r2SCAN+rVV10 run on α-cristobalite SiO2(101) surface with 4.9 single silanol groups per nm², surface O atom (bonded to Si; accepting an H bond from N, accepting 2 H bonds from O; 0.1 Å below the adsorbate-free surface's top heavy atom) beside reacted HNEtMe (turned into C3H10N (with H from the slab, with no bond to the surface)), adsorption density 0.61 nm⁻² (remark: other products may be lower) finished: internuclear distance of the oxygen-silicon bond = 1.58 Å, shortest H···acceptor distance among hydrogen bonds accepted from O = 2.12 Å, H-to-acceptor distance in the hydrogen bond received from nitrogen = 1.43 Å